First-principles data

Within PET-OMAD-S (machine-learned potential), MgPtRhIn in F-43m is found to have a formation energy of -0.59 eV per atom. Within hybrid DFT (HSE06), TiCu2Pt2 in I4/mmm is found to have a calculated band gap of 0.00 eV. AgSnGaF6 in P312 (on the lattice of NaSnGaF6) was studied in DFT (r2SCAN), where its calculated band gap equals 2.96 eV. Within DFT-PBEsol, Fe5Sn in P-3m1 (remark: without LO-TO splitting) is found to have a highest zone-center phonon frequency of 302 cm⁻¹. Within DFT-PBEsol, ordered Mg2Sn0.5Ge0.5O4 in F-43m is found to have a calculated smallest direct gap of 2.579 eV. MgCdO2 in Pmmn was studied in RPA@r2SCAN, where its energy relative to the R-3m structure equals 7.73 meV/atom. Within DFT-PBEsol, Nb2MoZn in P4/mmm (remark: doubtful) is found to have a mean Fermi velocity of 4.023 10⁵ m/s. Within DFT (r2SCAN), RuPtCuAl3 in Amm2 is found to have a formation energy of -0.57 eV per atom. Within hybrid DFT (HSE06), Cu2MnSiSe4 in I-42m is found to have a volume of 22.1 Å³ per atom. Si4C3Ge in I-42m (+0.5% uniaxial strain along [110]) was studied in DFT (r2SCAN), where its energy relative to the unstrained cell equals 0.328 meV/atom and its uniaxial stress, positive in tension equals 1.724 GPa. CaMg7O8 in P3m1 was studied in r2SCAN+D3(BJ), where its volume equals 12.2 Å³ per atom. CdZn5Se6 in R3m was studied in DFT-PBEsol, where its formation energy equals -0.64 eV per atom.